r2SCAN meta-GGA predicts that hexagonal NaPO3NH3 (P63, hexagonal) has a vibrational frequency with the highest IR intensity of 3049 cm^-1, an integrated intensity of the strongest infrared absorption band of 3851 km/mol, a total infrared absorption intensity of 7731 km/mol and a highest infrared-active longitudinal optical mode frequency of 3127 cm^-1. r2SCAN meta-GGA predicts that orthorhombic YAlTiO5 (Pbam, orthorhombic) has a vibrational frequency with the highest IR intensity of 470 cm^-1, an integrated intensity of the strongest infrared absorption band of 1022 km/mol, a total infrared absorption intensity of 8270 km/mol and a highest infrared-active longitudinal optical mode frequency of 866 cm^-1. r²SCAN+U and HSE06 predicts that trigonal BaCaVF6 (P-31c, trigonal) has a vibrational frequency with the highest IR intensity of 349 cm^-1, an integrated intensity of the strongest infrared absorption band of 835 km/mol, a total infrared absorption intensity of 2099 km/mol and a highest infrared-active longitudinal optical mode frequency of 487 cm^-1. r²SCAN+rVV10 and r²SCAN predicts that monoclinic HfS3 (P21/m, monoclinic) has a vibrational frequency with the highest IR intensity of 210 cm^-1, an integrated intensity of the strongest infrared absorption band of 399 km/mol, a total infrared absorption intensity of 805 km/mol and a highest infrared-active longitudinal optical mode frequency of 531 cm^-1. r²SCAN+rVV10 and PBEsol+U gives monoclinic V2Se9 (C2/c, monoclinic) a vibrational frequency with the highest IR intensity of 87 cm^-1, an integrated intensity of the strongest infrared absorption band of 145 km/mol, a total infrared absorption intensity of 588 km/mol and a highest infrared-active longitudinal optical mode frequency of 345 cm^-1. r2SCAN meta-GGA gives pseudowollastonite-type SrGeO3 (C2/c) a vibrational frequency with the highest IR intensity of 815 cm^-1, an integrated intensity of the strongest infrared absorption band of 524 km/mol, a total infrared absorption intensity of 2495 km/mol and a highest infrared-active longitudinal optical mode frequency of 893 cm^-1. r2SCAN meta-GGA predicts that CuAu-ordered GaAlAs2 (P-4m2, tetragonal) has a vibrational frequency with the highest IR intensity of 354 cm^-1, an integrated intensity of the strongest infrared absorption band of 488 km/mol, a total infrared absorption intensity of 1046 km/mol and a highest infrared-active longitudinal optical mode frequency of 393 cm^-1. r²SCAN and HSE06 predicts that trigonal BaVTeO6 (P-31c, trigonal) has a vibrational frequency with the highest IR intensity of 355 cm^-1, an integrated intensity of the strongest infrared absorption band of 2051 km/mol, a total infrared absorption intensity of 6677 km/mol and a highest infrared-active longitudinal optical mode frequency of 723 cm^-1. r²SCAN+rVV10 and HSE06 gives Ni(N2H4)3(NO3)2 (P-3c1) a vibrational frequency with the highest IR intensity of 1370 cm^-1, an integrated intensity of the strongest infrared absorption band of 2172 km/mol, a total infrared absorption intensity of 9419 km/mol and a highest infrared-active longitudinal optical mode frequency of 3452 cm^-1. r²SCAN+rVV10 and r²SCAN gives monoclinic BiSb3S6 (P21/m, monoclinic) a vibrational frequency with the highest IR intensity of 102 cm^-1, an integrated intensity of the strongest infrared absorption band of 3137 km/mol, a total infrared absorption intensity of 8525 km/mol and a highest infrared-active longitudinal optical mode frequency of 348 cm^-1. r²SCAN+rVV10 and r²SCAN predicts that monoclinic Tl3BSe3 (P21/m, monoclinic) has a vibrational frequency with the highest IR intensity of 708 cm^-1, an integrated intensity of the strongest infrared absorption band of 737 km/mol, a total infrared absorption intensity of 2249 km/mol and a highest infrared-active longitudinal optical mode frequency of 729 cm^-1. r2SCAN meta-GGA predicts that tetragonal In2MoO6 (P42/mnm, tetragonal) has a vibrational frequency with the highest IR intensity of 505 cm^-1, an integrated intensity of the strongest infrared absorption band of 3695 km/mol, a total infrared absorption intensity of 14681 km/mol and a highest infrared-active longitudinal optical mode frequency of 754 cm^-1. r²SCAN+U and HSE06 predicts that triclinic InTiF6 (P-1, triclinic) has a vibrational frequency with the highest IR intensity of 515 cm^-1, an integrated intensity of the strongest infrared absorption band of 762 km/mol, a total infrared absorption intensity of 2744 km/mol and a highest infrared-active longitudinal optical mode frequency of 664 cm^-1. r2SCAN meta-GGA gives orthorhombic Zn2NI (Pnma, orthorhombic) a vibrational frequency with the highest IR intensity of 682 cm^-1, an integrated intensity of the strongest infrared absorption band of 496 km/mol, a total infrared absorption intensity of 1771 km/mol and a highest infrared-active longitudinal optical mode frequency of 720 cm^-1. r²SCAN+U and HSE06 predicts that tetragonal Mn4OF6 (P42/nmc, tetragonal) has a vibrational frequency with the highest IR intensity of 227 cm^-1, an integrated intensity of the strongest infrared absorption band of 1086 km/mol, a total infrared absorption intensity of 3289 km/mol and a highest infrared-active longitudinal optical mode frequency of 556 cm^-1. r2SCAN meta-GGA gives tetragonal LaAgNb2O7 (I-4m2, tetragonal) a vibrational frequency with the highest IR intensity of 155 cm^-1, an integrated intensity of the strongest infrared absorption band of 4772 km/mol, a total infrared absorption intensity of 15961 km/mol and a highest infrared-active longitudinal optical mode frequency of 889 cm^-1. r2SCAN meta-GGA gives half-Heusler VRuSb a vibrational frequency with the highest IR intensity of 239 cm^-1, an integrated intensity of the strongest infrared absorption band of 2376 km/mol, a total infrared absorption intensity of 3474 km/mol and a highest infrared-active longitudinal optical mode frequency of 305 cm^-1. r²SCAN+U+rVV10 and HSE06 predicts that monoclinic NH4V(NH3)O(PO4) (P21, monoclinic) has a vibrational frequency with the highest IR intensity of 3181 cm^-1, an integrated intensity of the strongest infrared absorption band of 1347 km/mol, a total infrared absorption intensity of 12397 km/mol and a highest infrared-active longitudinal optical mode frequency of 3502 cm^-1. r²SCAN and HSE06 predicts that orthorhombic CuTa2O6 has a vibrational frequency with the highest IR intensity of 450 cm^-1, an integrated intensity of the strongest infrared absorption band of 1116 km/mol, a total infrared absorption intensity of 15906 km/mol and a highest infrared-active longitudinal optical mode frequency of 941 cm^-1. r²SCAN+U+rVV10 and HSE06 gives monoclinic Co(SO4)2 (C2/m, monoclinic) a vibrational frequency with the highest IR intensity of 967 cm^-1, an integrated intensity of the strongest infrared absorption band of 3133 km/mol, a total infrared absorption intensity of 8941 km/mol and a highest infrared-active longitudinal optical mode frequency of 1344 cm^-1. r²SCAN+U and HSE06 gives Ba3Mn2TiO9 (P63/mmc) a vibrational frequency with the highest IR intensity of 262 cm^-1, an integrated intensity of the strongest infrared absorption band of 6390 km/mol, a total infrared absorption intensity of 22523 km/mol and a highest infrared-active longitudinal optical mode frequency of 706 cm^-1. r2SCAN meta-GGA gives hexagonal Sr5(AsO4)3F (P63/m, hexagonal) a vibrational frequency with the highest IR intensity of 809 cm^-1, an integrated intensity of the strongest infrared absorption band of 2562 km/mol, a total infrared absorption intensity of 9480 km/mol and a highest infrared-active longitudinal optical mode frequency of 877 cm^-1. r2SCAN meta-GGA gives monoclinic Pb3TiO5 (P21, monoclinic) a vibrational frequency with the highest IR intensity of 617 cm^-1, an integrated intensity of the strongest infrared absorption band of 1706 km/mol, a total infrared absorption intensity of 9027 km/mol and a highest infrared-active longitudinal optical mode frequency of 777 cm^-1. r²SCAN and HSE06 gives monoclinic Ba2LaRuO6 (C2/m, monoclinic) a vibrational frequency with the highest IR intensity of 487 cm^-1, an integrated intensity of the strongest infrared absorption band of 2702 km/mol, a total infrared absorption intensity of 13703 km/mol and a highest infrared-active longitudinal optical mode frequency of 697 cm^-1.